Simulation summary

SiO2 on Si(001) (model 2), O atom (bonded to 2 Si at 1.60 to 1.63 Å with an angle of 137°; 2.6 Å from the defect's centre; 1.5 Å into the amorphous SiO2 from the interface) at interstitial H (charge +1; 0.3 Å into the Si from the interface) in a stack
functional: r2SCAN ΔSCF on HSE06 geometries
remark: atoms' shifts narrowly missed their lab check; one small model of the interface
O 1s binding energy shift with respect to the same atom without the defect: 0.88 eV

amorphous Ga-Zn oxide (Ga:Zn = 5:1), O atom (neighbours Ga at 1.81 Å (which has 4 O), Ga at 1.83 Å (4 O), Zn at 2.08 Å (5 O); 2.68 Å from the defect) at an O vacancy (charge 0; the missing O was bonded to 3 Ga; nearest metals Ga at 1.6 Å, Ga at 1.7 Å, Ga at 2.3 Å, Ga at 3.2 Å and Ga at 3.3 Å)
functional: r2SCAN ΔSCF
remark: not checked against measurements; a learned potential made the glass; includes a lasting rearrangement of the glass
O 1s XPS binding energy shift vs. the mean over O atoms in the defect-free film: -0.26 eV

monoclinic Ga₂O₃, Hf–O complex (Hf(Ga)–Oᵢ), charge +1, on the Ga site with 6 O at 1.94 to 2.07 Å and the O site with 3 Ga at 1.84 to 1.94 Å, atom: O with 1 O at 1.54 Å, 1 Ga at 2.05 Å and 1 Hf at 2.12 Å, part of the defect
functional: PBEsol ΔSCF on r2SCAN geometries
remark: such values missed their lab check; less sure, as charge may have moved towards the hole
O 1s binding energy minus its site-averaged value in the defect-free lattice: 1.71 eV

ZrO₂/SiO₂ gate stack on Si(001), O atom (bonded to 2 Si at 1.62 to 1.69 Å with an angle of 140°; 3.4 Å from the defect's centre; 1.0 Å into the amorphous SiO2 from the Si/SiO2 interface at the channel's upper face) at a Si dangling bond (backed by three Si) (charge -1; 0.2 Å into the Si from the Si/SiO2 interface at the channel's upper face) in a stack
functional: r2SCAN ΔSCF on HSE06 geometries
remark: atoms' shifts narrowly missed their lab check; one small model of the interface
O 1s binding energy shift with respect to the same atom without the defect: -0.52 eV

(101) surface of α-cristobalite SiO₂ with a single-silanol density of 4.9 nm⁻², O atom (in a molecule with no bond to the surface; bonded to B and C; accepting an H bond from O; one of 3 alike) of intact adsorbed B(OEt)3, coverage 0.61 per nm²
functional: r2SCAN ΔSCF on r2SCAN+rVV10 geometries
remark: not checked against measurements
core-level O 1s binding-energy shift (relative to O bonded to B and C in gaseous B(OEt)3): 0.87 eV
initial-state part of the O 1s shift (relative to O bonded to B and C in gaseous B(OEt)3): 1.58 eV
final-state (screening) part of the O 1s shift (relative to O bonded to B and C in gaseous B(OEt)3): -0.71 eV

Al₂O₃ on (001) silicon, O atom (bonded to 3 Al at 1.79 to 1.93 Å; 2.5 Å from the defect's centre; 4.6 Å into the amorphous Al2O3 from the interface) at an O vacancy (charge 0; 4.3 Å into the amorphous Al2O3 from the interface) in a stack
functional: r2SCAN ΔSCF on HSE06 geometries
remark: atoms' shifts narrowly missed their lab check; one small model of the interface
oxygen 1s binding energy minus its average over the interior of the amorphous Al₂O₃ lacking the defect: -0.43 eV

a-In-Ga-O (cation ratio In:Ga = 1:2), O atom (of a hydroxyl; neighbours Ga at 1.81 Å (which has 4 O), Ga at 2.06 Å (4 O); H at 0.981 Å; 0.98 Å from the defect) at interstitial H (charge -1; as a hydroxyl; nearest metals Ga at 2.4 Å, Ga at 2.5 Å, Ga at 2.7 Å, Ga at 2.8 Å and In at 3.2 Å)
functional: r2SCAN ΔSCF
remark: a learned potential made the glass; it may ionize in a larger cell; metals trap two of the electrons, and in HSE06 such forms are almost never as stable as charge +1; without the cell's charged background, about 0.2 eV higher per unit of positive charge
O 1s XPS binding energy shift vs. the mean over O atoms in the defect-free film: 0.57 eV

aminated m-HfO₂(001) with 3.8 bridging NH₂/nm² and 3.8 bridging OH/nm², O atom (bonded to Ru; one of 3 alike) of intact adsorbed RuO4, coverage 0.95 per nm²
functional: r2SCAN ΔSCF on r2SCAN+rVV10 geometries
remark: not checked against measurements; the surface is metastable, as it has a lower form; less sure, as electrons probably drifted into a level that the hole pulls down
O 1s XPS chemical shift referenced to the O atom bonded to Ru in the free RuO₄ molecule: -2.84 eV
final-state component ΔE_final of the O 1s shift from O bonded to Ru in RuO₄ gas: -2.53 eV